BaAuGa$_3$ (space group I4mm) by HISS => computed VBM–CBM gap 0.00 eV
CrCuTe$_4$ (space group P2/m) by PBEsol+DMFT => computed VBM–CBM gap 0.00 eV